DFT results

compound	theory	shortest bond from adsorbate Rh to surface Rh [Å]	shortest bond from adsorbate C to surface Rh [Å]	longest C-C bond length within the adsorbate [Å]	longest Rh-C bond length within the adsorbate [Å]
Rh(CH2CHCHCH)(ads) on Rh(100)	rev-vdW-DF2	2.50	2.04	1.47	2.31